## GaAs, Si_As-Sn_Ga complex, charge 0, C3v symmetry, local vibrational mode: the highest of 2, 2-fold degenerate
r²SCAN results
harm. freq.: 398 cm⁻¹
harmonic vibrational frequency (64-site supercell, single k-point): 403 cm⁻¹
harmonic vibrational frequency with silicon-30 substituted for the defect's silicon-28 atom: 387 cm⁻¹

## Si0.5Ge0.5(100), with OH on each dimer's Si and H on its Ge, on alternate sides of the row, Mo atom (in F6Mo; bonded to 6 F, and to Ge of the surface) of reacted MoF6 (split into F5Mo (on Ge) and F (on Si)), coverage 0.82 per nm²
r2SCAN ΔSCF on r2SCAN+rVV10 geometries results
remark: its lab check passed, but had no case like this; one random arrangement of the alloy; its calibration, in a metal, may not carry over; other products may be lower; less sure, as electrons probably drifted into a level that the hole pulls down; functionals disagree widely; less sure for a transition metal in a compound
Mo 3d5/2 binding energy (referenced to the vacuum level of the adsorbate-free surface, calibrated to one measured line): 236.06 eV

## OH-covered monoclinic HfO2(-111) (2.3 terminal OH nm⁻², 2.3 bridging OH nm⁻²), band of the bend of OH bonded to Hf (one mode per cell) at the reacting site before the step O-H* + ZrCl4 → O-ZrCl3* + HCl, 1.3 nm² per periodic cell
PBEsol results
remark: such values missed their lab check in r2SCAN+rVV10
harm. freq.: 686 cm⁻¹

## Mg substituting for Al at the (211) twin boundary in θ-CuAl2, solute on the Al site 1.3 Å away from the interface plane, boundary area of 0.74 nm² per solute atom
r²SCAN results
remark: not checked against measurements
solute segregation energy, referenced to a substitutional site in bulk CuAl2 (negative values favour segregation): -0.11 eV

## InN (space group #186), wurtzite phase, under pure shear stress on the (10-10) plane in the [-12-10] direction
r²SCAN results
minimum In–N distance at maximum stress among atoms that are neighbors in the unstrained crystal: 2.16 Å
largest separation of initially neighbouring indium and nitrogen atoms at the highest stress reached: 2.19 Å

## Si-Si scission by F⁻(aq) (Si model cluster: SiH2(SiH3)-SiH3), with 6 extra explicit water molecules and 1 M etchant, via an associative route
PBE0-D3(BJ)/SMD//B3LYP-D4 results
remark: this method missed its lab check
Gibbs energy of activation at 25 °C taken as the largest increase from the reactants or any preceding minimum: 108.9 kJ mol⁻¹
log₁₀(k_TST/s⁻¹) per bond (25 °C, [etchant] = 1 M): -6.3

## α-Al2O3, Ga_Al-Y_Al complex, charge state -2
r²SCAN results
remark: such values missed their lab check
O 1s core-electron binding energy shift ΔCEBE referenced to defect-free bulk (initial-state model, mean of 3 atoms at a distance of 2.0 Å from the defect centre): -2.43 eV
O 1s core-electron binding energy shift ΔCEBE referenced to defect-free bulk (initial-state model, mean of 3 atoms at a distance of 2.7 Å from the defect centre): -1.09 eV
O 1s core-electron binding energy shift ΔCEBE referenced to defect-free bulk (initial-state model, mean of 3 atoms at a distance of 3.1 Å from the defect centre): -1.34 eV

## bare β-Mo2N-type tetragonal W2N(001), ordered monolayer of the thiol C4H10S (R-SH → RS* + ½ H2, R = butyl), molecules packed at 3.64 per nm², 2 to a cell
rev-vdW-DF2 results
remark: this kind of calculation missed its lab check; such tilts were far too large
mean θ_tilt (tail axis to surface normal): 57.5 deg